Computed values

Crystal	Symmetry	System	Theory	Result
Dy2MgSi2	P4/mbm	-	r2SCAN	ε′(633 nm) 11; Im(ε) at 633 nm 17
Sr2Cu6Zn3	R-3c	-	r2SCAN	Bader volume averaged over Sr sites 17.9 Å³; Bader volume averaged over Cu sites 17.7 Å³; Bader volume averaged over Zn sites 15.4 Å³
TiMnNi2Ir2Al2	P-4m2	-	r2SCAN	Fermi-level DOS projected onto Ti 3d orbitals (per eV per Ti atom) 0.56; Fermi-level DOS projected onto Mn 3d orbitals (per eV per Mn atom) 0.28; Fermi-level DOS projected onto Ni 3d orbitals (per eV per Ni atom) 0.43; Fermi-level DOS projected onto Ir 5d orbitals (per eV per Ir atom) 0.27; Fermi-level DOS projected onto Al 3p orbitals (per eV per Al atom) 0.26
LiCdPuO5	C2/c	-	r2SCAN+U	Bader volume averaged over Li sites 3.2 Å³; Bader volume averaged over Cd sites 18.0 Å³; Bader volume averaged over Pu sites 13.0 Å³; Bader volume averaged over O sites 15.8 Å³
La2Cu5Al12	R-3m	-	r2SCAN	imaginary part of the dielectric constant due to interband transitions at 0.5 eV 140; imaginary part of the dielectric constant due to interband transitions at 0.75 eV 82; imaginary part of the dielectric constant due to interband transitions at 1 eV 52; imaginary part of the dielectric constant due to interband transitions at 1.25 eV 44; imaginary part of the dielectric constant due to interband transitions at 1.5 eV 45; imaginary part of the dielectric constant due to interband transitions at 2 eV 28
samarium(III) telluride	Pnma	-	r2SCAN+rVV10	mean atomic volume 31 Å^3/atom
SrAgSbTe3	P21/m	-	r2SCAN+rVV10	computed direct band gap with SOC 0.73 eV
NaCaPS4	P21/m	-	r2SCAN	number of 3p electrons per phosphorus atom in filled states 2.8; number of 3p electrons per sulfur atom in filled states 4.8; centroid of the occupied S 3p PDOS (E_VBM = 0) -2.01 eV
RbBaNbS4	P21/m	-	r2SCAN+rVV10	elastic stiffness constant C44 7.4 GPa; elastic stiffness constant C55 12.5 GPa; elastic stiffness constant C66 5.5 GPa; elastic stiffness constant C15 -10.7 GPa; elastic stiffness constant C25 -0.9 GPa; elastic stiffness constant C35 0.5 GPa
CrIrPd2	P4/mmm	-	r2SCAN	hyperbolic window width 0.00 eV; absorptive part ε2 of the interband dielectric function averaged from 800 to 2500 nm 60
MgNi3B	Pm-3m	-	r2SCAN	spontaneous magnetization 0.11 T; Fermi-level spin polarization -5 %
BaNiSb2	Fmm2	121Sb Mössbauer effect	r2SCAN+rVV10	average isomer shift relative to InSb -0.06 mm/s
Mn3Fe4V6O24	P-1	-	r2SCAN+U	bulk-to-shear modulus ratio 2.29; longitudinal sound velocity vL 6.45 km/s; speed of sound (transverse waves) 3.39 km/s; mean sound velocity vm 3.79 km/s; θD 483 K; κL,min 1.3 W/(m K)
Sr3Ga2O6	I4/mmm	-	GW (G0W0 from r2SCAN)	computed lowest direct bandgap 4.14 eV; QP weight at the VBM 0.77; Z_CBM 0.83; computed E_gap with SO coupling 3.41 eV; computed direct band gap with SOC 4.13 eV
PbFeNpO6	P-31c	-	r2SCAN+U	size of the O NMR quadrupolar coupling CQ 2.17 MHz; max. NQR freq. (O) 0.630 MHz
Na2Sr3PaSe6	C2/m	-	r2SCAN+rVV10	NN Pa–Se separation 2.88 Å; NN Na–Se separation 3.04 Å; NN Sr–Se separation 3.05 Å
Cu2TiS3	C2/m	-	r2SCAN	modulus of elasticity in shear 30.3 GPa; tensile modulus 78.8 GPa; Poisson's ratio 0.30; theoretical density 4.38 g/cm^3; bulk modulus 59.4 GPa; universal anisotropy index A^U 0.79
Ca2YHfAs4	P2/m	-	r2SCAN	Fermi-level DOS projected onto Ca 3d orbitals (per eV per Ca atom) 0.15; Fermi-level DOS projected onto Y 4d orbitals (per eV per Y atom) 0.15; Fermi-level DOS projected onto Hf 5d orbitals (per eV per Hf atom) 0.14; Fermi-level DOS projected onto As 4s orbitals (per eV per As atom) 0.004; Fermi-level DOS projected onto As 4p orbitals (per eV per As atom) 0.47
SbAs2	C2/m	-	r2SCAN+rVV10	Vzz at the Sb nucleus 7.95 ×10²¹ V/m²; antimony electric field gradient (EFG) asymmetry parameter 0.30; size of the Sb NMR quadrupolar coupling CQ 104 MHz; max. NQR freq. (Sb) 30.8 MHz
LaMg2CrH8	P-3m1	-	r2SCAN	electron effective mass in the ab plane 1.8 m0; c-axis electron effective mass 0.98 m0
CuNi(SO4)2	P21/c	-	r2SCAN+U	NN S–O separation 1.46 Å; NN Cu–O separation 1.91 Å; NN Ni–O separation 2.02 Å
Li4Y3InS8	R-3m	-	r2SCAN	NN In–S separation 2.67 Å; NN Li–S separation 2.70 Å; NN Y–S separation 2.71 Å
Sr2InTiS5	Cmc21	-	r2SCAN	computed lowest direct bandgap 0.77 eV
RbNiSnS3	P21/m	-	r2SCAN+rVV10	NN Ni–S separation 2.25 Å; NN Sn–S separation 2.55 Å; NN Rb–S separation 3.35 Å